{"compound": "Na₆Cl₅I", "space_group": "#65", "system": "ε_biax = +1.5% in the (001) plane", "method": "DFT-PBE", "remark": "doubtful", "m_h* (harmonic average over directions) [m_0]": 1.317}